First-principles data

compound	space group	method	correction by AFQMC to the cohesive energy [eV per atom]
cubic SrF2	-	AFQMC on cohesion (against r²SCAN)	-0.05
geikielite (MgTiO3)	R-3	AFQMC on cohesion (against r²SCAN)	-0.12
LiBeSb	P63mc	AFQMC on cohesion (against r²SCAN)	0.07
tetragonal Ba2ZrS4	I4/mmm	AFQMC on cohesion (against r²SCAN)	0.00
triclinic SrAlSi5O2N7	P1	AFQMC on cohesion (against r²SCAN)	0.03
α-CdSO4	-	AFQMC on cohesion (against r²SCAN)	-0.05
trigonal LiBF4	P3_121	AFQMC on cohesion (against r²SCAN)	-0.02
orthorhombic Mg2AsN3	Cmc2_1	AFQMC on cohesion (against r²SCAN)	0.04
orthorhombic BaMg2O3	Immm	AFQMC on cohesion (against r²SCAN)	-0.07
triclinic LiCdBO3	P-1	AFQMC on cohesion (against r²SCAN)	-0.03
B1 CdO	-	AFQMC on cohesion (against r²SCAN)	0.01
cubic antiperovskite Li3OCl	-	AFQMC on cohesion (against r²SCAN)	0.08
tetragonal In4AsP3	I-42m	AFQMC on cohesion (against r²SCAN)	0.12
tetragonal CuAlGeSe4	I-4	AFQMC on cohesion (against r²SCAN+rVV10)	-0.11
tetragonal TlInTe2	I4/mcm	AFQMC on cohesion (against r²SCAN+rVV10)	-0.08
orthorhombic Na2BeSe2	Ibam	AFQMC on cohesion (against r²SCAN)	0.01
α-GeTe	R3m	AFQMC on cohesion (against r²SCAN+rVV10)	-0.12
tetragonal Al4C2SeS	I-4	AFQMC on cohesion (against r²SCAN)	0.03
hexagonal BaAgP	P6_3/mmc	AFQMC on cohesion (against r²SCAN)	-0.13
BaCa2As2	P-3m1	AFQMC on cohesion (against r²SCAN+rVV10)	-0.38
hexagonal KZnP	P6_3/mmc	AFQMC on cohesion (against r²SCAN)	-0.05
tetragonal AgAl3As2Se2	P-4m2	AFQMC on cohesion (against r²SCAN)	0.05
trigonal Ca2MgO3	P-3m1	AFQMC on cohesion (against r²SCAN)	-0.15
rhombohedral SiP	R3m	AFQMC on cohesion (against r²SCAN)	0.11